DFT results

* unsaturated bond on Si coordinated by two Si atoms and one O atom close to where the HfO2/SiO2 film meets the Si(001) surface (model 2), 0.5 Å into the Si from interface 1, the upper (001) face of Si against SiO2, total charge 0, reaction: Si• + H2O → Si-OH + H: LC-ωPBE + transition-state theory with a kT/h prefactor (remark: one path at one site in one model; the released atom ends up bonded, not free; not checked against measurements) log₁₀ of the forward reaction rate (s⁻¹) including zero-point energy at 125 °C 8.5, log₁₀ of the forward reaction rate (s⁻¹) including zero-point energy at 400 °C 10.5, decadic logarithm of the ZPVE-corrected rate constant of the reverse reaction in s⁻¹ at 125 °C -15.4, decadic logarithm of the ZPVE-corrected rate constant of the reverse reaction in s⁻¹ at 400 °C -3.6
* V_O defect in the interface region of a-HfO2 on a-SiO2, interface model 2, 5.3 Å into the amorphous SiO2 from interface 1, total charge 0, reaction: Si-Si + HF → Si-F + H-Si: r²SCAN + transition-state theory with a kT/h prefactor (remark: one path at one site in one model; not checked against measurements) log₁₀ of the forward reaction rate (s⁻¹) including zero-point energy at 125 °C -0.9, log₁₀ of the forward reaction rate (s⁻¹) including zero-point energy at 400 °C 5.0, decadic logarithm of the ZPVE-corrected rate constant of the reverse reaction in s⁻¹ at 125 °C -28.6, decadic logarithm of the ZPVE-corrected rate constant of the reverse reaction in s⁻¹ at 400 °C -11.4
* SiO2 on strained Si0.5Ge0.5(001), lattice-matched in-plane to Si, Si dangling bond (backed by two Si and one Ge, a model of the Pb1 centre) near the interface, 1.0 Å into the Si0.5Ge0.5 from interface 1, total charge 0, reaction: Si• + NH3 → Si-NH2 + H: r²SCAN+rVV10 + transition-state theory with a kT/h prefactor (remark: one path at one site in one model; the bonds that change differ from those named; the released atom ends up bonded, not free; not checked against measurements) log₁₀ of the forward reaction rate (s⁻¹) including zero-point energy at 125 °C -5.9, log₁₀ of the forward reaction rate (s⁻¹) including zero-point energy at 400 °C 2.0
* a regular O atom near the interface of Al2O3 on cation-terminated In0.5Ga0.5As(001), 1.2 Å into the amorphous Al2O3 from interface 1, the upper cation-terminated (001) face of In0.5Ga0.5As against Al2O3, total charge +1, reaction: H in a bond of the channel → H on the interface's O: r²SCAN + transition-state theory with a kT/h prefactor (remark: one path at one site in one model; the bonds that change differ from those named; not checked against measurements) log₁₀ of the forward reaction rate (s⁻¹) including zero-point energy at 125 °C -1.0, log₁₀ of the forward reaction rate (s⁻¹) including zero-point energy at 400 °C 4.9, decadic logarithm of the ZPVE-corrected rate constant of the reverse reaction in s⁻¹ at 125 °C -4.4, decadic logarithm of the ZPVE-corrected rate constant of the reverse reaction in s⁻¹ at 400 °C 2.9
* an O vacancy near the interface of nitrided SiO2 on the polar faces of 4H-SiC, 0.6 Å into the amorphous SiO2 from interface 2, the C face, (000-1), of 4H-SiC against nitrided SiO2, total charge +1, reaction: among the atoms of Si-H-C, a step that breaks C-H and forms C-Si and O-H: HSE06 + transition-state theory with a kT/h prefactor (remark: one path at one site in one model; a more direct path may be much lower; not checked against measurements) log₁₀ of the forward reaction rate (s⁻¹) including zero-point energy at 125 °C -2.2, log₁₀ of the forward reaction rate (s⁻¹) including zero-point energy at 400 °C 4.2
* a regular O atom near the interface of Si4O5N2 on Si(001), 0.2 Å into the Si from interface 1, total charge +1, reaction: H in a bond of the channel → H on the interface's O: r²SCAN + transition-state theory with a kT/h prefactor (remark: one path at one site in one model; an end point may not be fully relaxed; more than one step, with one saddle converged; the reactants have a lower arrangement; not checked against measurements) log₁₀ of the forward reaction rate (s⁻¹) including zero-point energy at 125 °C 3.2, log₁₀ of the forward reaction rate (s⁻¹) including zero-point energy at 400 °C 7.4
* trivalent silicon defect bonded to three oxygen atoms near the SiO2/Si(001) interface in model 4, 3.8 Å into the amorphous SiO2 from interface 1, total charge +1, reaction: Si-H + H on an anion → bare Si + H2: HSE06 + transition-state theory with a kT/h prefactor (remark: one path at one site in one model; the bonds that change differ from those named; the reactants have a lower arrangement; this method missed its lab check) log₁₀ of the forward reaction rate (s⁻¹) including zero-point energy at 125 °C 7.9, log₁₀ of the forward reaction rate (s⁻¹) including zero-point energy at 400 °C 10.2
* an O vacancy near the interface of orthorhombic Hf0.5Zr0.5O2(100) on amorphous Al2O3, 1.3 Å into the amorphous Al2O3 from interface 1, total charge +1, reaction: H in the O vacancy → the vacancy + H on a nearby anion: HSE06 + transition-state theory with a kT/h prefactor (remark: one path at one site in one model; not checked against measurements) log₁₀ of the forward reaction rate (s⁻¹) including zero-point energy at 125 °C -15.4, log₁₀ of the forward reaction rate (s⁻¹) including zero-point energy at 400 °C -3.6